Crystal & Symmetry & System & Theory & Harmonic mean of the directional hole effective masses [m_0] \\
\hline
ordered Mg$_{0.5}$Cd$_{0.5}$S & P3m1, trigonal & same cell size and shape as MgZnS$_2$ & LDA & 0.509 \\